- IrPd2Al4 in Cmmm: PBEsol calculated band gap 0.00 eV
- cubic Sc3GaN in Pm-3m: PBEsol bulk modulus 120 GPa
- K2TlVSe4 in I-42m, +2% uniaxial strain along [001], other dimensions held: r2SCAN (remark: without LO-TO splitting) top optical phonon 371 cm⁻¹
- RbAgAlF6 in C2: HSE06 lowest optical phonon at the zone centre (negative if imaginary) -38.94 cm⁻¹